First-principles data

Task: estimate the r2SCAN+rVV10 result for Na2Pb3USe6 (C2/m).
Answer: maximum spin moment within an atomic sphere 2.02 μB

Task: estimate the r2SCAN meta-GGA result for Sc2VGaN (P4/mmm, no. 123).
Answer: absolute value of the nuclear quadrupole coupling constant of vanadium 14.3 MHz, max. NQR freq. (V) 3.07 MHz, electric field gradient (EFG) Vzz at gallium nuclei -1.09 ×10²¹ V/m², Ga quadrupolar asymmetry parameter ηQ 0.00, absolute value of the nuclear quadrupole coupling constant of gallium 4.52 MHz and max. NQR freq. (Ga) 2.26 MHz